Task: estimate the r²SCAN result for a Zn atom (bonded to 4 O and 1 H; to 4 O without the defect; 1.30 Å from the defect) at an O vacancy holding one H (charge -1; as H on metal; the missing O was bonded to 1 Ga and 2 Zn; nearest metals Zn at 1.3 Å, Zn at 2.0 Å, Ga at 2.7 Å, Ga at 3.2 Å and Ga at 3.4 Å) in amorphous Ga-Zn oxide (Ga:Zn = 1:2) (remark: not checked against measurements; a learned potential made the glass; metals trap two of the electrons, and in HSE06 such forms are almost never as stable as charge +1; without the cell's charged background, about 0.2 eV higher per unit of positive charge; with the core hole its sign may differ).
Answer: Zn 1s binding energy shift without final-state effects, relative to the Zn average in the defect-free film 0.08 eV and initial-state ΔBE(Zn 1s) vs. the same atom without the defect 0.37 eV

Q: What does r²SCAN give for a Zn atom (bonded to 4 O; 2.47 Å from the defect) at interstitial H (charge -1; as a hydroxyl; nearest metals Zn at 2.5 Å, In at 2.7 Å, Zn at 2.7 Å, Zn at 2.8 Å and In at 3.1 Å) in amorphous indium gallium zinc oxide with an atomic ratio of In:Ga:Zn = 2:1:3 (remark: not checked against measurements; a learned potential made the glass; metals trap two of the electrons, and in HSE06 such forms are almost never as stable as charge +1; includes a lasting rearrangement of the glass; without the cell's charged background, about 0.2 eV higher per unit of positive charge; with the core hole its sign may differ)?
A: The Zn 1s binding energy shift without final-state effects, relative to the Zn average in the defect-free film is 0.57 eV and the initial-state ΔBE(Zn 1s) vs. the same atom without the defect is -0.30 eV.